DFT results

When the gas-phase reaction MgH2 + NH3 → MgH(NH2) + H2 is calculated with ωB97M(2)//PBE0-D3(BJ) (remark: not checked against measurements), the ΔH_298K for the reaction is -45.2 kJ/mol.
When the gas-phase EI fragmentation pathway Ge(NH2)2 + e⁻ → [Ge(NH2)]⁺ + NH2 + 2e⁻ is calculated with CCSD(T)//ωB97X-D3(BJ) (remark: not checked against measurements), the E_th (thermochemical, 0 K) is 10.45 eV.
When the gas-phase dissociative ionization e⁻ + GeClI2 → GeI2⁺ + Cl + 2 e⁻ is calculated with CCSD(T)//ωB97X-D3(BJ) (remark: not checked against measurements), the E_th (thermochemical, 0 K) is 11.09 eV.
When O_i in a-In-Ga-Zn-O (In:Ga:Zn = 5:1:6) (charge 0, as a peroxide ion, with O bonded to Zn at 2.05 Å, Zn at 2.16 Å, In at 2.22 Å, and O bonded to Zn at 1.94 Å, Zn at 2.24 Å, In at 2.32 Å, Zn at 2.46 Å) is calculated with r²SCAN (remark: a learned potential made the glass), the O–O bond length is 1.485 angstrom, the harmonic frequency of the defect's highest localized mode with the host clamped is 867 cm⁻¹ and the mean q_Bader of that O is -0.72 e.
We ran LDA on KNbO3 perovskite (pseudomorphic (001) layer, equibiaxial strain -3%, crystal symmetry P4mm, pseudocubic axis convention a ≤ b) (remark: not checked against measurements) and found that its a is 3.845 angstrom, its cell parameter along the b axis is 3.845 angstrom, its c is 4.113 angstrom, its cell volume divided by the number of formula units is 60.81 Å^3 and its average inter-octahedral bond angle at the shared anions is 170.6 deg.
When SrAu2Ga2 [#129] (crystal structure from r2SCAN) is calculated with PBEsol + Boltzmann transport with a constant mean free path (remark: the same calculation in r2SCAN missed its lab check; the mean Hall coefficient's sign depends on the scattering that is assumed; so anisotropic that a polycrystal's value can lie far from the mean), the initial slope dρ_H/dB of the ordinary Hall resistivity for B ∥ a at 295 K (negative if electron-like) is 0.468 ×10⁻¹⁰ m³/C, the weak-field ordinary Hall constant at 295 K for a c-axis field (positive if hole-like) is 0.139 ×10⁻¹⁰ m³/C and the ordinary Hall coefficient R_0 in the weak-field limit at 295 K, averaged over directions (negative for electron-like carriers) is 0.358 ×10⁻¹⁰ m³/C.
When an O atom (bonded to 2 In and 1 Ga; 3.16 Å from the defect) at interstitial H (charge +1; as a hydroxyl; nearest metals Ga at 2.4 Å, Zn at 2.7 Å, In at 2.7 Å, Ga at 2.8 Å and In at 3.0 Å) in amorphous 1:2:1 indium-gallium-zinc oxide is calculated with LAK on r²SCAN geometries (remark: such values missed their lab check; a learned potential made the glass), the electric quadrupole coupling constant C_Q of the O-17 nucleus is 4.26 MHz.
When a gain peak (mostly the antisymmetric stretch of H bonded to two Si) in the infrared difference spectrum (after less before, reacting groups only, field normal to the surface, 20 cm-1 line width) of the step SiH3* → SiH* + H2(g) (at two bonded surface atoms (Ge-SiH3 and Ge-H)) on Si(110) covered with hydrogen except at the reacting site (in-plane cell area of 1.3 nm²) is calculated with r²SCAN+rVV10 (remark: not checked against measurements; this method's intensities are noisy on Si and Ge, and weak ones by twofold or more; the product may have lower forms), the integrated absorption intensity A gained per cell, as for one IR line of equal height is 63 km/mol.
When an O atom (bonded to 1 In, 1 Ga and 1 Zn; 3.27 Å from the defect) at an O vacancy holding one H (charge -1; as H on metal; the missing O was bonded to 1 Ga and 3 Zn; nearest metals Ga at 1.7 Å, Zn at 1.8 Å, Zn at 2.1 Å, Ga at 3.7 Å and In at 3.7 Å) in low-density a-InGaZnO4 (ρ = 4.75 g/cm³) is calculated with r²SCAN (remark: such values missed their lab check; a learned potential made the glass; it may ionize in a larger cell; metals trap two of the electrons, and in HSE06 such forms are almost never as stable as charge +1), the electric quadrupole coupling constant C_Q of the O-17 nucleus is -3.28 MHz and the asymmetry η_Q of the quadrupole coupling tensor is 0.89.
When phosphorus at the hafnium position (P_Hf) in baddeleyite-type hafnia (spin-polarized, total moment 0 μB at charge state +1 and 1 μB at charge state 0, not the lowest-energy structure but a metastable one at charge state 0) is calculated with r²SCAN (remark: one charge is never the lowest (negative U); the host also self-traps holes; such values missed their lab check), the emission FWHM at 0 K for hole capture in charge state 0 is 0.52 eV.
When an isolated neutral Ta–Tl atom pair (lowest electronic state found, head-on collision, vs. center-of-mass energy) is calculated with scalar-relativistic Hartree-Fock (remark: not checked against measurements), the distance of closest approach r_0 at E = 300 eV is 1.025 angstrom, the distance of closest approach r_0 at E = 1000 eV is 0.780 angstrom and the distance of closest approach r_0 at E = 3000 eV is 0.588 angstrom.
When a vacancy–magnesium defect pair (V_O–Mg_Si) in α-quartz silicon dioxide [#154] (charge -1, spin 1/2, about C1 symmetry, nucleus: O with 2 Si at 1.61 to 1.62 Å, 1.62 Å from the atom with the most spin) is calculated with HSE06, the principal component of A(¹⁷O) with the smallest absolute value is -31.5 MHz, the ¹⁷O HFC principal value A_ii (second largest in magnitude) is -32.4 MHz, the largest-magnitude principal value of the ¹⁷O hyperfine tensor is -70.0 MHz and the A_iso^core(¹⁷O) is 9.48 MHz.
We ran DD-RSH-CAM on Cr on B's site in zinc-blende BP [F-43m] (remark: less sure for a partly filled d or f shell; this method missed its lab check) and found that its (+/0) charge transition level above the VBM is 0.69 eV, its (+/0) charge transition level below the CBM is 1.26 eV, its (0/-) charge transition level above the VBM is 1.49 eV and its (0/-) charge transition level below the CBM is 0.46 eV.
We ran B2GP-PLYP-D3(BJ)//ωB97X-D3(BJ) on the gas-phase dissociative electron attachment e⁻ + PCl2 → PCl⁻ + Cl (remark: not checked against measurements) and found that its E_th (thermochemical, 0 K) is 2.17 eV.
We ran r²SCAN on V_O in amorphous Ga-Zn-O (Ga:Zn = 1:1 at. ratio) (Fermi level at the conduction band edge, relative to ½O2) (remark: a learned potential made the glass; not checked against measurements) and found that its standard deviation across samples of the minimum formation energy over all sites, charge +2 is 0.26 eV and its standard deviation across samples of the minimum formation energy over all sites, charge 0 is 0.08 eV.
When the reaction Zr(OCH3)3* + F* + Si(CH3)3(OCH3)(g) → Zr(OCH3)4* + SiF(CH3)3(g) at a top Zr atom (originally bonded to already come out onto the surface, 6.4 Å from its site, and has 6 F) on F-covered monoclinic ZrO2(-111), 18.0 F atoms/nm² (surface: rebuilt, cell area: 1.33 nm²) is calculated with r²SCAN+rVV10 (remark: not checked against measurements; includes a rearrangement of the surface; the surface has many rebuilt forms, and lower ones may exist; the surface is metastable, as it has a lower form), the ligand-uptake reaction energy is -0.20 eV.